Calculated properties

compound, case, functional, remark, result
amorphous InGaZnO4, "O atom (neighbours Ga at 1.85 Å (which has 3 O), Zn at 1.91 Å (3 O), Zn at 1.98 Å (4 O); 2.87 Å from the defect) at an O vacancy holding one H (charge 0; as H on metal; the missing O was bonded to 2 Ga and 2 Zn; nearest metals Zn at 1.7 Å, Zn at 2.0 Å, Ga at 2.2 Å, Ga at 2.4 Å and Zn at 3.4 Å)", r²SCAN, a learned potential made the glass; this form is never the stable one in HSE06, local s spin magnetization inside the PAW sphere 0.006 electrons; p-orbital spin population in the atom's PAW sphere 0.057 electrons
amorphous In-Ga-Zn oxide (In:Ga:Zn = 2:3:1), "O atom (neighbours Ga at 1.87 Å (which has 4 O), In at 2.09 Å (4 O), In at 2.14 Å (5 O); 2.57 Å from the defect) at an O vacancy with one H 3.3 Å away (charge 0; as H on metal; the missing O was bonded to 2 In, 1 Ga and 1 Zn; the metals nearest to the vacant site are In at 1.9 Å, In at 2.0 Å, In at 2.6 Å, In at 2.8 Å and Ga at 3.4 Å)", r²SCAN, a learned potential made the glass; this form is never the stable one in HSE06, local s spin magnetization inside the PAW sphere 0.007 electrons; p-orbital spin population in the atom's PAW sphere 0.072 electrons
Ga-Zn-O in the amorphous phase (Ga:Zn at. ratio 1:1), "Ga atom (neighbours O at 1.85, 1.89 and 1.93 Å; H at 2.03 Å; nearest metal Zn at 2.95 Å; 1.92 Å from the defect) with the most spin in its sphere at an O vacancy holding one H (charge 0; as H on metal; the missing O was bonded to 3 Ga; nearest metals Ga at 1.9 Å, Ga at 2.0 Å, Ga at 2.4 Å, Zn at 2.9 Å and Zn at 3.4 Å)", LAK on r2SCAN geometries, a learned potential made the glass; it may ionize in a larger cell; this form is never the stable one in HSE06, local s spin magnetization inside the PAW sphere 0.173 electrons; p-orbital spin population in the atom's PAW sphere 0.097 electrons; d contribution to the atomic spin moment inside the PAW sphere -0.005 electrons
amorphous In-Ga oxide (In:Ga = 1:2), "In atom (neighbours O at 2.05, 2.09, 2.11 and 2.11 Å; nearest metal Ga at 3.18 Å; 4.82 Å from the defect) at an O vacancy holding one H (charge 0; as H on metal; the missing O was bonded to 1 In and 2 Ga; nearest metals Ga at 1.8 Å, In at 2.2 Å, Ga at 2.3 Å, Ga at 3.3 Å and Ga at 3.7 Å)", LAK on r2SCAN geometries, a learned potential made the glass; this form is never the stable one in HSE06, local s spin magnetization inside the PAW sphere 0.001 electrons; p-orbital spin population in the atom's PAW sphere 0.005 electrons; d contribution to the atomic spin moment inside the PAW sphere 0.007 electrons